compound  symmetry  system  theory  result
Rb2BaSn2Te4  C2/m  on the lattice of Cs2BaSn2Te4  r2SCAN  softest optical mode frequency at q = 0 (negative if unstable) 31.94 cm^-1
La2Sc3In2N7  R3m  -  r2SCAN  softest optical mode frequency at q = 0 (negative if unstable) 44.33 cm^-1
Li2NaAuO  P4/mmm  -  PBEsol  softest optical mode frequency at q = 0 (negative if unstable) 58.13 cm^-1
ordered Sr0.25Ca0.75Te0.5S0.5  Cmmm  +1.5% (001) biaxial strain  PBEsol  softest optical mode frequency at q = 0 (negative if unstable) -54.94 cm^-1; average electronic part of the relative permittivity 5.913; isotropically averaged refractive index n(λ → ∞) 2.432
H2As2ZrO6  P-3m1  -  rVV10  softest optical mode frequency at q = 0 (negative if unstable) -100.0 cm^-1
A15 Mo3Ir  -  -1% [111] uniaxial strain  r2SCAN  softest optical mode frequency at q = 0 (negative if unstable) 85.55 cm^-1
ZrAg3  P63/mmc  -  PBEsol  softest optical mode frequency at q = 0 (negative if unstable) 32.50 cm^-1
Ca2AgAu  Amm2  -  PET-OMAD-S (machine-learned potential)  softest optical mode frequency at q = 0 (negative if unstable) 73.97 cm^-1